Computed values

Calculations on RbLiSn2Cl6 [P4/mmm] (at 3 GPa) with DFT-PBE yield a length of lattice vector a of 5.364 angstrom, a lattice parameter c of 10.80 angstrom, a ρ_calc of 2.900 g cm⁻³, a mean NN distance of 2.888 angstrom and a mean distance between the tin site and the 6 closest atoms of 2.692 angstrom.